Relaxed structures from a DFT study of iPr-amd adsorbed on Al-terminated NiAl(100)

They can include metastable forms and reference structures, such as a clean host or a free molecule. Learned potentials proposed many of the starting structures, and made any amorphous part.

A slab (Al72C8H17N2Ni54), relaxed in rev-vdW-DF2 with the first 72 atoms held:
153
Lattice="12.2214 0 0 0 12.2214 0 0 0 27.5" pbc="T T F"
Al 2.037 0 6
Al 6.111 0 6
Al 10.184 0 6
Al 0 2.037 6
Al 4.074 2.037 6
Al 8.148 2.037 6
Al 2.037 4.074 6
Al 6.111 4.074 6
Al 10.184 4.074 6
Al 0 6.111 6
Al 4.074 6.111 6
Al 8.148 6.111 6
Al 2.037 8.148 6
Al 6.111 8.148 6
Al 10.184 8.148 6
Al 0 10.184 6
Al 4.074 10.184 6
Al 8.148 10.184 6
Ni 0 0 7.44
Ni 4.074 0 7.44
Ni 8.148 0 7.44
Ni 2.037 2.037 7.44
Ni 6.111 2.037 7.44
Ni 10.184 2.037 7.44
Ni 0 4.074 7.44
Ni 4.074 4.074 7.44
Ni 8.148 4.074 7.44
Ni 2.037 6.111 7.44
Ni 6.111 6.111 7.44
Ni 10.184 6.111 7.44
Ni 0 8.148 7.44
Ni 4.074 8.148 7.44
Ni 8.148 8.148 7.44
Ni 2.037 10.184 7.44
Ni 6.111 10.184 7.44
Ni 10.184 10.184 7.44
Al 2.037 0 8.881
Al 6.111 0 8.881
Al 10.184 0 8.881
Al 0 2.037 8.881
Al 4.074 2.037 8.881
Al 8.148 2.037 8.881
Al 2.037 4.074 8.881
Al 6.111 4.074 8.881
Al 10.184 4.074 8.881
Al 0 6.111 8.881
Al 4.074 6.111 8.881
Al 8.148 6.111 8.881
Al 2.037 8.148 8.881
Al 6.111 8.148 8.881
Al 10.184 8.148 8.881
Al 0 10.184 8.881
Al 4.074 10.184 8.881
Al 8.148 10.184 8.881
Ni 0 0 10.321
Ni 4.074 0 10.321
Ni 8.148 0 10.321
Ni 2.037 2.037 10.321
Ni 6.111 2.037 10.321
Ni 10.184 2.037 10.321
Ni 0 4.074 10.321
Ni 4.074 4.074 10.321
Ni 8.148 4.074 10.321
Ni 2.037 6.111 10.321
Ni 6.111 6.111 10.321
Ni 10.184 6.111 10.321
Ni 0 8.148 10.321
Ni 4.074 8.148 10.321
Ni 8.148 8.148 10.321
Ni 2.037 10.184 10.321
Ni 6.111 10.184 10.321
Ni 10.184 10.184 10.321
Al 6.113 0.005 11.792
Al 4.081 2.029 11.79
Al 8.129 2.019 11.78
Al 12.214 2.041 11.758
Al 2.032 4.08 11.758
Al 6.104 4.053 11.783
Al 10.193 4.081 11.766
Al 4.082 6.131 11.782
Al 8.154 6.104 11.758
Al 12.214 6.102 11.766
Al 10.191 8.142 11.758
Al 2.055 8.166 11.78
Al 6.103 8.156 11.788
Al 0.021 10.192 11.784
Al 4.069 10.182 11.792
Al 8.139 10.193 11.789
Al 2.044 12.213 11.79
Al 10.164 12.214 11.783
Ni 10.202 2.049 13.184
Ni 1.998 2.075 13.171
Ni 4.061 4.091 13.248
Ni 8.163 4.094 13.183
Ni 2.025 6.092 13.184
Ni 6.127 6.097 13.242
Ni 8.186 8.111 13.171
Ni 12.202 8.132 13.183
Ni 10.198 10.169 13.244
Ni 12.204 0.013 13.25
Ni 12.209 4.086 13.285
Ni 10.199 6.096 13.287
Ni 6.083 10.214 13.291
Ni 4.1 12.194 13.297
Ni 6.087 1.984 13.37
Ni 4.097 8.202 13.36
Ni 2.09 10.207 13.371
Ni 8.092 12.2 13.361
Al 10.172 0.007 14.62
Al 2.027 0.081 14.621
Al 3.992 2.047 14.619
Al 12.208 2.04 14.637
Al 8.198 2.088 14.568
Al 2.034 4.086 14.637
Al 6.122 4.069 14.618
Al 10.164 4.051 14.647
Al 0.023 6.131 14.647
Al 4.068 6.122 14.619
Al 8.152 6.099 14.637
Al 1.987 8.097 14.568
Al 6.19 8.14 14.619
Al 10.197 8.144 14.637
Al 8.155 10.107 14.621
Al 0.005 10.172 14.619
Al 4.104 10.215 14.755
Al 6.079 12.193 14.754
H 7.389 1.228 16.574
H 2.909 8.845 16.573
N 4.309 10.33 16.69
N 5.951 12.001 16.69
C 5.172 11.124 17.348
C 6.861 0.715 17.411
C 3.405 9.386 17.411
H 5.403 2.323 17.462
H 1.751 10.79 17.473
H 4.973 7.895 17.659
H 8.408 11.425 17.667
C 6.141 1.857 18.133
C 2.244 10.065 18.14
C 8.004 0.075 18.207
C 4.087 8.263 18.199
H 8.817 0.81 18.306
H 3.382 7.421 18.291
H 6.876 2.627 18.413
H 1.499 9.303 18.418
C 5.325 10.974 18.842
H 5.616 1.547 19.048
H 6.101 10.219 19.044
H 2.539 10.595 19.056
H 4.391 8.552 19.213
H 7.719 11.979 19.218
H 4.403 10.642 19.316
H 5.632 11.905 19.317

A slab (Al72C8H17N2Ni54), relaxed in rev-vdW-DF2 with the first 72 atoms held:
153
Lattice="12.2214 0 0 0 12.2214 0 0 0 27.5" pbc="T T F"
Al 2.037 0 6
Al 6.111 0 6
Al 10.184 0 6
Al 0 2.037 6
Al 4.074 2.037 6
Al 8.148 2.037 6
Al 2.037 4.074 6
Al 6.111 4.074 6
Al 10.184 4.074 6
Al 0 6.111 6
Al 4.074 6.111 6
Al 8.148 6.111 6
Al 2.037 8.148 6
Al 6.111 8.148 6
Al 10.184 8.148 6
Al 0 10.184 6
Al 4.074 10.184 6
Al 8.148 10.184 6
Ni 0 0 7.44
Ni 4.074 0 7.44
Ni 8.148 0 7.44
Ni 2.037 2.037 7.44
Ni 6.111 2.037 7.44
Ni 10.184 2.037 7.44
Ni 0 4.074 7.44
Ni 4.074 4.074 7.44
Ni 8.148 4.074 7.44
Ni 2.037 6.111 7.44
Ni 6.111 6.111 7.44
Ni 10.184 6.111 7.44
Ni 0 8.148 7.44
Ni 4.074 8.148 7.44
Ni 8.148 8.148 7.44
Ni 2.037 10.184 7.44
Ni 6.111 10.184 7.44
Ni 10.184 10.184 7.44
Al 2.037 0 8.881
Al 6.111 0 8.881
Al 10.184 0 8.881
Al 0 2.037 8.881
Al 4.074 2.037 8.881
Al 8.148 2.037 8.881
Al 2.037 4.074 8.881
Al 6.111 4.074 8.881
Al 10.184 4.074 8.881
Al 0 6.111 8.881
Al 4.074 6.111 8.881
Al 8.148 6.111 8.881
Al 2.037 8.148 8.881
Al 6.111 8.148 8.881
Al 10.184 8.148 8.881
Al 0 10.184 8.881
Al 4.074 10.184 8.881
Al 8.148 10.184 8.881
Ni 0 0 10.321
Ni 4.074 0 10.321
Ni 8.148 0 10.321
Ni 2.037 2.037 10.321
Ni 6.111 2.037 10.321
Ni 10.184 2.037 10.321
Ni 0 4.074 10.321
Ni 4.074 4.074 10.321
Ni 8.148 4.074 10.321
Ni 2.037 6.111 10.321
Ni 6.111 6.111 10.321
Ni 10.184 6.111 10.321
Ni 0 8.148 10.321
Ni 4.074 8.148 10.321
Ni 8.148 8.148 10.321
Ni 2.037 10.184 10.321
Ni 6.111 10.184 10.321
Ni 10.184 10.184 10.321
Al 10.197 0.004 11.792
Al 0 2 11.774
Al 4.077 2.042 11.774
Al 8.164 2.045 11.783
Al 2.078 4.078 11.764
Al 6.111 4.075 11.788
Al 10.178 4.068 11.764
Al 0.002 6.138 11.777
Al 4.056 6.108 11.778
Al 8.147 6.11 11.767
Al 2.006 8.137 11.812
Al 6.101 8.158 11.751
Al 10.204 8.15 11.791
Al 4.067 10.186 11.76
Al 8.143 10.195 11.756
Al 12.218 10.172 11.813
Al 2.023 12.217 11.793
Al 6.11 12.217 11.757
Ni 0.046 4.063 13.068
Ni 6.14 2.017 13.222
Ni 6.108 6.138 13.214
Ni 10.195 6.092 13.219
Ni 4.087 8.186 13.19
Ni 8.104 8.192 13.17
Ni 10.155 10.184 13.244
Ni 4.099 12.189 13.202
Ni 8.121 12.208 13.199
Ni 2.021 2.065 13.252
Ni 10.221 2.061 13.295
Ni 4.076 4.079 13.345
Ni 8.164 4.09 13.306
Ni 1.975 6.061 13.333
Ni 2.04 10.182 13.269
Ni 6.106 10.19 13.274
Ni 12.213 0.025 13.387
Ni 12.2 8.028 13.486
Al 2.076 0.028 14.631
Al 6.119 0.008 14.634
Al 10.129 0.005 14.638
Al 4.098 1.98 14.57
Al 8.158 2.008 14.638
Al 6.131 4.077 14.629
Al 10.191 4.076 14.62
Al 4.089 6.173 14.57
Al 8.133 6.17 14.588
Al 10.09 8.127 14.627
Al 6.106 8.152 14.628
Al 4.064 10.185 14.644
Al 8.142 10.191 14.638
Al 12.202 10.166 14.629
Al 0.012 2.152 14.686
Al 2.091 4.049 14.713
Al 12.161 5.887 14.723
Al 2.085 8.124 14.655
N 11.316 4.627 16.126
C 0.064 3.431 16.401
N 1.444 3.906 16.453
H 10.167 6.223 16.719
H 3.87 5.168 17.094
H 3.857 2.659 17.264
H 8.914 4.092 17.314
C 10.675 5.393 17.254
H 10.798 2.225 17.42
C 11.828 2.579 17.583
H 2.473 6.129 17.65
H 0.214 6.619 17.648
H 0.248 1.688 17.664
C 2.171 3.961 17.732
C 3.048 5.21 17.832
H 2.441 1.785 17.896
C 3.026 2.711 17.991
C 9.554 4.665 18.005
C 11.669 6.056 18.204
H 1.431 4.023 18.547
H 8.914 5.414 18.498
H 11.852 3.091 18.559
H 9.924 3.981 18.779
H 3.517 5.277 18.826
H 12.178 5.332 18.854
H 11.134 6.768 18.852
H 3.472 2.741 18.998

A slab (Al72C8H17N2Ni54), relaxed in rev-vdW-DF2 with the first 72 atoms held:
153
Lattice="12.2214 0 0 0 12.2214 0 0 0 27.5" pbc="T T F"
Al 2.037 0 6
Al 6.111 0 6
Al 10.184 0 6
Al 0 2.037 6
Al 4.074 2.037 6
Al 8.148 2.037 6
Al 2.037 4.074 6
Al 6.111 4.074 6
Al 10.184 4.074 6
Al 0 6.111 6
Al 4.074 6.111 6
Al 8.148 6.111 6
Al 2.037 8.148 6
Al 6.111 8.148 6
Al 10.184 8.148 6
Al 0 10.184 6
Al 4.074 10.184 6
Al 8.148 10.184 6
Ni 0 0 7.44
Ni 4.074 0 7.44
Ni 8.148 0 7.44
Ni 2.037 2.037 7.44
Ni 6.111 2.037 7.44
Ni 10.184 2.037 7.44
Ni 0 4.074 7.44
Ni 4.074 4.074 7.44
Ni 8.148 4.074 7.44
Ni 2.037 6.111 7.44
Ni 6.111 6.111 7.44
Ni 10.184 6.111 7.44
Ni 0 8.148 7.44
Ni 4.074 8.148 7.44
Ni 8.148 8.148 7.44
Ni 2.037 10.184 7.44
Ni 6.111 10.184 7.44
Ni 10.184 10.184 7.44
Al 2.037 0 8.881
Al 6.111 0 8.881
Al 10.184 0 8.881
Al 0 2.037 8.881
Al 4.074 2.037 8.881
Al 8.148 2.037 8.881
Al 2.037 4.074 8.881
Al 6.111 4.074 8.881
Al 10.184 4.074 8.881
Al 0 6.111 8.881
Al 4.074 6.111 8.881
Al 8.148 6.111 8.881
Al 2.037 8.148 8.881
Al 6.111 8.148 8.881
Al 10.184 8.148 8.881
Al 0 10.184 8.881
Al 4.074 10.184 8.881
Al 8.148 10.184 8.881
Ni 0 0 10.321
Ni 4.074 0 10.321
Ni 8.148 0 10.321
Ni 2.037 2.037 10.321
Ni 6.111 2.037 10.321
Ni 10.184 2.037 10.321
Ni 0 4.074 10.321
Ni 4.074 4.074 10.321
Ni 8.148 4.074 10.321
Ni 2.037 6.111 10.321
Ni 6.111 6.111 10.321
Ni 10.184 6.111 10.321
Ni 0 8.148 10.321
Ni 4.074 8.148 10.321
Ni 8.148 8.148 10.321
Ni 2.037 10.184 10.321
Ni 6.111 10.184 10.321
Ni 10.184 10.184 10.321
Al 2.028 8.148 11.749
Al 10.198 8.153 11.746
Al 2.051 0.018 11.784
Al 10.173 0.058 11.83
Al 0 2.038 11.784
Al 4.032 2.031 11.789
Al 8.188 2.039 11.815
Al 10.172 4.009 11.842
Al 2.035 4.059 11.786
Al 6.105 4.082 11.757
Al 0.005 6.118 11.753
Al 4.077 6.102 11.774
Al 8.153 6.091 11.765
Al 6.106 8.152 11.777
Al 0.001 10.177 11.753
Al 4.08 10.193 11.775
Al 8.152 10.206 11.769
Al 6.107 12.202 11.765
Ni 6.114 2.022 13.11
Ni 0.022 4.119 13.234
Ni 2.008 6.142 13.19
Ni 10.228 6.138 13.154
Ni 4.029 8.146 13.206
Ni 8.173 8.143 13.182
Ni 2.011 10.166 13.173
Ni 10.233 10.159 13.195
Ni 0.049 12.181 13.209
Ni 4.079 0.027 13.289
Ni 8.079 0.042 13.305
Ni 4.057 4.033 13.252
Ni 8.083 4.058 13.278
Ni 6.148 6.115 13.272
Ni 0.005 8.151 13.289
Ni 6.126 10.187 13.297
Ni 1.986 2.037 13.444
Ni 9.696 2.062 13.872
Al 12.033 2.038 14.523
Al 8.189 10.152 14.547
Al 2.041 4.138 14.645
Al 6.026 4.14 14.579
Al 4.03 6.127 14.588
Al 8.198 6.146 14.585
Al 6.104 8.139 14.614
Al 10.179 8.14 14.617
Al 2.043 8.154 14.631
Al 4.017 10.156 14.594
Al 10.191 12.124 14.614
Al 4.167 2.041 14.695
Al 10.159 4.213 14.674
Al 0.004 6.113 14.653
Al 0.022 10.195 14.655
Al 6.043 12.148 14.661
Al 2.042 12.163 14.655
Al 7.664 2.037 15.079
N 6.418 3.25 16.221
N 6.38 0.86 16.312
C 5.462 2.083 16.409
H 7.664 4.765 16.785
H 8.351 11.071 17.036
H 5.936 10.411 17.225
C 6.976 4.082 17.333
H 5.269 5.449 17.31
H 8.88 0.501 17.435
C 6.714 0.187 17.612
C 4.572 2.165 17.641
H 3.942 3.064 17.566
H 3.892 1.3 17.671
C 8.161 11.932 17.701
H 8.613 2.721 17.823
H 4.711 11.539 17.85
C 5.768 11.246 17.925
C 5.96 4.988 18.035
C 7.859 3.34 18.334
H 6.589 0.942 18.4
H 6.495 5.804 18.545
H 5.099 2.212 18.609
H 8.377 11.6 18.728
H 5.366 4.455 18.788
H 5.948 10.869 18.944
H 7.28 2.7 19.015
H 8.399 4.074 18.952

A slab (Al72C8H17N2Ni54), relaxed in rev-vdW-DF2 with the first 72 atoms held:
153
Lattice="12.2214 0 0 0 12.2214 0 0 0 27.5" pbc="T T F"
Al 2.037 0 6
Al 6.111 0 6
Al 10.184 0 6
Al 0 2.037 6
Al 4.074 2.037 6
Al 8.148 2.037 6
Al 2.037 4.074 6
Al 6.111 4.074 6
Al 10.184 4.074 6
Al 0 6.111 6
Al 4.074 6.111 6
Al 8.148 6.111 6
Al 2.037 8.148 6
Al 6.111 8.148 6
Al 10.184 8.148 6
Al 0 10.184 6
Al 4.074 10.184 6
Al 8.148 10.184 6
Ni 0 0 7.44
Ni 4.074 0 7.44
Ni 8.148 0 7.44
Ni 2.037 2.037 7.44
Ni 6.111 2.037 7.44
Ni 10.184 2.037 7.44
Ni 0 4.074 7.44
Ni 4.074 4.074 7.44
Ni 8.148 4.074 7.44
Ni 2.037 6.111 7.44
Ni 6.111 6.111 7.44
Ni 10.184 6.111 7.44
Ni 0 8.148 7.44
Ni 4.074 8.148 7.44
Ni 8.148 8.148 7.44
Ni 2.037 10.184 7.44
Ni 6.111 10.184 7.44
Ni 10.184 10.184 7.44
Al 2.037 0 8.881
Al 6.111 0 8.881
Al 10.184 0 8.881
Al 0 2.037 8.881
Al 4.074 2.037 8.881
Al 8.148 2.037 8.881
Al 2.037 4.074 8.881
Al 6.111 4.074 8.881
Al 10.184 4.074 8.881
Al 0 6.111 8.881
Al 4.074 6.111 8.881
Al 8.148 6.111 8.881
Al 2.037 8.148 8.881
Al 6.111 8.148 8.881
Al 10.184 8.148 8.881
Al 0 10.184 8.881
Al 4.074 10.184 8.881
Al 8.148 10.184 8.881
Ni 0 0 10.321
Ni 4.074 0 10.321
Ni 8.148 0 10.321
Ni 2.037 2.037 10.321
Ni 6.111 2.037 10.321
Ni 10.184 2.037 10.321
Ni 0 4.074 10.321
Ni 4.074 4.074 10.321
Ni 8.148 4.074 10.321
Ni 2.037 6.111 10.321
Ni 6.111 6.111 10.321
Ni 10.184 6.111 10.321
Ni 0 8.148 10.321
Ni 4.074 8.148 10.321
Ni 8.148 8.148 10.321
Ni 2.037 10.184 10.321
Ni 6.111 10.184 10.321
Ni 10.184 10.184 10.321
Al 0.011 10.184 11.746
Al 4.062 10.185 11.748
Al 6.114 0.006 11.774
Al 10.188 0.025 11.769
Al 8.146 2.027 11.767
Al 4.087 2.054 11.783
Al 12.206 2.099 11.835
Al 2.04 4.074 11.775
Al 6.075 4.074 11.791
Al 10.229 4.074 11.821
Al 12.205 6.048 11.836
Al 4.087 6.094 11.783
Al 8.146 6.121 11.767
Al 6.114 8.141 11.774
Al 10.188 8.122 11.77
Al 2.037 8.157 11.751
Al 8.138 10.184 11.775
Al 2.037 12.211 11.75
Ni 8.16 4.074 13.129
Ni 2.081 1.988 13.207
Ni 2.081 6.16 13.208
Ni 0.047 8.176 13.18
Ni 4.04 8.173 13.174
Ni 6.056 10.184 13.21
Ni 10.2 10.184 13.167
Ni 0.047 12.193 13.18
Ni 4.041 12.196 13.175
Ni 8.167 0.004 13.277
Ni 6.122 2.061 13.27
Ni 10.104 2.069 13.317
Ni 6.121 6.086 13.269
Ni 10.103 6.078 13.318
Ni 8.166 8.144 13.278
Ni 2.034 10.185 13.288
Ni 4.007 4.074 13.448
Ni 11.674 4.074 13.925
Al 1.817 4.074 14.501
Al 0.003 1.92 14.621
Al 4.081 1.973 14.642
Al 0.002 6.228 14.622
Al 4.081 6.175 14.643
Al 6.05 8.175 14.595
Al 10.222 8.19 14.563
Al 4.069 10.184 14.63
Al 8.135 10.185 14.606
Al 12.205 10.185 14.619
Al 6.051 12.194 14.595
Al 10.222 12.179 14.564
Al 2.052 0.004 14.656
Al 8.07 1.936 14.67
Al 6.196 4.073 14.658
Al 8.068 6.212 14.671
Al 2.052 8.144 14.656
Al 9.65 4.075 15.123
N 8.38 2.883 16.312
N 8.374 5.265 16.314
C 7.423 4.072 16.384
H 10.58 1.184 17.072
H 10.553 6.993 17.075
H 8.216 0.222 17.284
H 8.179 7.922 17.29
H 10.886 2.883 17.509
H 5.801 3.177 17.485
H 5.788 4.947 17.485
H 10.882 5.296 17.505
C 8.778 2.294 17.638
C 6.447 4.067 17.558
C 8.767 5.856 17.64
C 10.272 1.999 17.748
C 10.257 6.17 17.748
H 6.882 1.228 17.895
H 6.858 6.899 17.901
C 7.963 1.045 17.974
C 7.936 7.095 17.979
H 8.56 3.055 18.402
H 8.56 5.091 18.403
H 6.886 4.069 18.571
H 10.513 1.684 18.775
H 10.495 6.485 18.776
H 8.182 0.704 18.998
H 8.153 7.436 19.004
